Calculations on the reaction of [In(H2O)6]³⁺ with C3H4N2 in water to yield [In(C3H4N2)(H2O)5]³⁺ and H2O (ligand, in any protonation state: imidazole) with r²SCAN-D4/SMD//B3LYP-D4 with no outer waters (remark: the same calculation in ωB97M-V/SMD missed its lab check; the method's mean absolute error on like measurements is 8.8 log units) yield a common logarithm of the equilibrium binding constant at 25 °C of 6.3. Calculations on [Cu(H2PO4)(H2O)4]⁺(aq) + H2PO4⁻(aq) ⇌ [Cu(H2PO4)2(H2O)3](aq) + H2O (ligand, in any protonation state: phosphate) with PBE0-D3(BJ)/SMD//B3LYP-D4 with 12 explicit outer waters (remark: the same calculation in ωB97M-V/SMD missed its lab check; the method's mean absolute error on like measurements is 2.2 log units) yield a common logarithm of the equilibrium binding constant at 25 °C of 5.0. Calculations on the displacement of one H2O from [Ba(H2O)9]²⁺(aq) by H2PO4⁻(aq) to form [Ba(H2PO4)(H2O)8]⁺(aq) (ligand, in any protonation state: phosphate) with ωB97M-V/SMD//B3LYP-D4 with 12 explicit outer waters (remark: this method missed its lab check; the method's mean absolute error on like measurements is 1.8 log units) yield a common logarithm of the equilibrium binding constant at 25 °C of -0.8 and a ΔG° of reaction at 25 °C of 4.5 kJ/mol. Calculations on the aqueous equilibrium [ZrCl5(H2O)]⁻ + Cl⁻ ⇌ [ZrCl6]²⁻ + H2O with PBE0-D3(BJ)/SMD//B3LYP-D4 with no outer waters (remark: the same calculation in ωB97M-V/SMD missed its lab check; the method's mean absolute error on like measurements is 8.8 log units) yield a common logarithm of the equilibrium binding constant at 25 °C of 4.8. With PBE0-D3(BJ)/SMD//B3LYP-D4 with no outer waters, we obtain for [Ru(HO2)2(H2O)4]⁺(aq) + HO2⁻(aq) ⇌ [Ru(HO2)3(H2O)3](aq) + H2O (ligand, in any protonation state: peroxide) (remark: the same calculation in ωB97M-V/SMD missed its lab check; the method's mean absolute error on like measurements is 8.8 log units) a common logarithm of the equilibrium binding constant at 25 °C of 16.0. Calculations on the reaction of [Sn(NH3)2(H2O)2]²⁺ with NH3 in water to give [Sn(NH3)3(H2O)2]²⁺ with r²SCAN-D4/SMD//B3LYP-D4 with 12 explicit outer waters (remark: the same calculation in ωB97M-V/SMD missed its lab check; the method's mean absolute error on like measurements is 1.9 log units) yield a common logarithm of the equilibrium binding constant at 25 °C of 1.8. With r²SCAN-D4/SMD//B3LYP-D4 with no outer waters, we obtain for the reaction of [In(H2O)6]³⁺ with C3H10N2 in water to yield [In(C3H11N2)(OH)(H2O)4]³⁺ and H2O (ligand, in any protonation state: 1,3-diaminopropane) (remark: the same calculation in ωB97M-V/SMD missed its lab check; the method's mean absolute error on like measurements is 8.8 log units) a common logarithm of the equilibrium binding constant at 25 °C of 16.2. Calculations on the aqueous equilibrium [Zn(NH3)3(H2O)3]²⁺ + NH3 ⇌ [Zn(NH3)4]²⁺ + 3 H2O with r²SCAN-D4/SMD//B3LYP-D4 with 12 explicit outer waters (remark: the same calculation in ωB97M-V/SMD missed its lab check; the method's mean absolute error on like measurements is 1.9 log units) yield a common logarithm of the equilibrium binding constant at 25 °C of 1.4. Calculations on [Al(H2O)6]³⁺(aq) + C4H4O4²⁻(aq) ⇌ [Al(C4H4O4)(H2O)5]⁺(aq) + H2O (ligand, in any protonation state: succinate) with ωB97M-V/SMD//B3LYP-D4 with 12 explicit outer waters (remark: this method missed its lab check; the method's mean absolute error on like measurements is 1.8 log units) yield a common logarithm of the equilibrium binding constant at 25 °C of 6.2 and a ΔG° of reaction at 25 °C of -35.5 kJ/mol. With r²SCAN-D4/SMD//B3LYP-D4 with 12 explicit outer waters, we obtain for the displacement of 3 H2O from [Ni(H2O)6]²⁺(aq) by C7H3NO4²⁻(aq) to form [Ni(C7H3NO4)(H2O)3](aq) (ligand, in any protonation state: dipicolinate) (remark: the same calculation in ωB97M-V/SMD missed its lab check; the method's mean absolute error on like measurements is 1.9 log units; a structure keeps a stray imaginary mode) a common logarithm of the equilibrium binding constant at 25 °C of 14.5. Calculations on the formation of [Co(C3H2O4)2(H2O)2]²⁻ from [Co(C3H2O4)(H2O)4] and C3H2O4²⁻ with release of 2 H2O in aqueous solution (ligand, in any protonation state: malonate) with LC-ωPBE-D3(BJ)/SMD//B3LYP-D4 with no outer waters (remark: the same calculation in ωB97M-V/SMD missed its lab check; the method's mean absolute error on like measurements is 8.8 log units) yield a common logarithm of the equilibrium binding constant at 25 °C of 10.5. With ωB97M-V/SMD//B3LYP-D4 with no outer waters, we obtain for H3SiO4⁻ binding to [Cr(H2O)6]³⁺ in water (giving [Cr(H3SiO4)(H2O)5]²⁺ + H2O) (ligand, in any protonation state: silicate) (remark: this method missed its lab check; the method's mean absolute error on like measurements is 8.1 log units) a common logarithm of the equilibrium binding constant at 25 °C of 20.2 and a ΔG° of reaction at 25 °C of -115.3 kJ/mol.